TlSe-type InGaSe2 (space group I4/mcm), +1.5% biaxial strain in the (110) plane by PET-OMat-S (machine-learned potential) → strain-induced change in total energy 2.191 meV/atom, mean biaxial stress (tension positive) 0.850 GPa
ScInZn₄O₇ (space group P6₃/mmc, hexagonal), +1% biaxial strain parallel to (0001) by CHGNet 0.3.0 (machine-learned potential) → strain-induced change in total energy 2.039 meV/atom, mean biaxial stress (tension positive) 2.410 GPa
chalcopyrite silver indium diselenide (space group I4̄2d, tetragonal), -2% biaxial strain parallel to (001) by LDA → strain-induced change in total energy 3.137 meV/atom, mean biaxial stress (tension positive) -0.936 GPa
MgSnCd₂O₄ (space group Pmm2, orthorhombic), -1.6% biaxial strain parallel to (001) by GGA-PBE → strain-induced change in total energy 2.593 meV/atom, mean biaxial stress (tension positive) -1.583 GPa
γ-InSe (space group R3m), +1% biaxial strain in the (0001) plane by r2SCAN+rVV10 → strain-induced change in total energy 1.537 meV/atom, mean biaxial stress (tension positive) 0.822 GPa
TiO2(B) (space group C2/m), +3% biaxial strain in the (001) plane, other dimensions held by SevenNet-l3i5 (machine-learned potential) → strain-induced change in total energy 25.76 meV/atom, mean biaxial stress (tension positive) 10.22 GPa
TaNbCo6 (space group P4/mmm), -2% uniaxial strain along [100] by MACE-MPA-0 (machine-learned potential) → strain-induced change in total energy 3.165 meV/atom, uniaxial normal stress (compression negative) -4.015 GPa
ZrNbO₄ (space group P4̄m2, tetragonal), +1.2% biaxial strain parallel to (001) by GGA-PBE → strain-induced change in total energy 5.484 meV/atom, mean biaxial stress (tension positive) 6.304 GPa
GaAl₂In₃Se₆, isolated sheet, uniaxial strain of +1.5% parallel to the shortest primitive vector by CHGNet 0.3.0 (machine-learned potential) → strain-induced change in total energy 0.418 meV/atom, in-plane uniaxial stress (+ tensile, − compressive) 0.297 N/m
MgSrSe₂ (space group R3̄m, rhombohedral), +0.75% biaxial strain parallel to (0001) by GGA-PBE → strain-induced change in total energy 0.828 meV/atom, mean biaxial stress (tension positive) 0.689 GPa
AlGaO₃ (space group Cm, monoclinic), ε_[001] = +1.6%, uniaxial by PET-OMat-S+D3(BJ) (machine-learned potential) → strain-induced change in total energy 2.115 meV/atom, uniaxial normal stress (compression negative) 3.965 GPa
ordered Rb₂K₀.₅Na₀.₅AuO (space group P4/mmm, tetragonal), -4.5% biaxial strain parallel to (001) by GGA-PBEsol → strain-induced change in total energy 20.13 meV/atom, mean biaxial stress (tension positive) -2.581 GPa
AlIn₆P₇ (space group I4̄m2, tetragonal), (001) plane strained biaxially by +4.5%, remaining dimensions unchanged by MACE-MPA-0 (machine-learned potential) → strain-induced change in total energy 46.26 meV/atom, mean biaxial stress (tension positive) 5.839 GPa
zincblende indium(III) arsenide, ε_[001] = +2%, uniaxial by GGA-PBEsol → strain-induced change in total energy 1.624 meV/atom, uniaxial normal stress (compression negative) 0.967 GPa
Tc₂ThSi₂ (space group I4/mmm, tetragonal), (001) plane strained biaxially by +1.6%, remaining dimensions unchanged by SevenNet-l3i5 (machine-learned potential) → strain-induced change in total energy 9.292 meV/atom, mean biaxial stress (tension positive) 4.985 GPa
CaSr₂F₆ (space group Immm, orthorhombic), +2.4% biaxial strain parallel to (001) by PBE+D3 → strain-induced change in total energy 7.198 meV/atom, mean biaxial stress (tension positive) 3.004 GPa
ordered W₀.₅Mo₀.₅ (space group Cmmm, orthorhombic), (010) plane strained biaxially by +1.5%, remaining dimensions unchanged by PET-OMAD-S (machine-learned potential) → strain-induced change in total energy 13.20 meV/atom, mean biaxial stress (tension positive) 8.737 GPa
Cd₆Se₅Te (space group Cm, monoclinic), +2.25% biaxial strain parallel to (010) by r²SCAN → strain-induced change in total energy 6.203 meV/atom, mean biaxial stress (tension positive) 1.604 GPa
barium manganate(V) (space group R3̄m, rhombohedral), uniaxially strained by +1.5% along [0001], zero transverse strain by SevenNet-l3i5 (machine-learned potential) → strain-induced change in total energy 1.338 meV/atom, uniaxial normal stress (compression negative) 1.727 GPa
AgAlSeS (space group I212121), -3% biaxial strain in the (001) plane by PBEsol+D3 → strain-induced change in total energy 6.500 meV/atom, mean biaxial stress (tension positive) -1.653 GPa
titanium orthosilicate (space group Cmmm, orthorhombic), +0.5% biaxial strain parallel to (010) by PET-MAD-S 1.6 (machine-learned potential) → strain-induced change in total energy 1.094 meV/atom, mean biaxial stress (tension positive) 3.846 GPa
perovskite cesium cadmium fluoride, -1.6% biaxial strain parallel to (001) by LDA → strain-induced change in total energy 4.382 meV/atom, mean biaxial stress (tension positive) -2.690 GPa
MoTiCaO₆ (space group P312, trigonal), ε_[0001] = -1%, uniaxial by PET-MAD-S 1.6 (machine-learned potential) → strain-induced change in total energy 0.339 meV/atom, uniaxial normal stress (compression negative) -0.883 GPa
Al₃ScC₃ (space group P6₃/mmc, hexagonal), (0001) plane strained biaxially by +2.25%, remaining dimensions unchanged by r²SCAN → strain-induced change in total energy 17.08 meV/atom, mean biaxial stress (tension positive) 10.10 GPa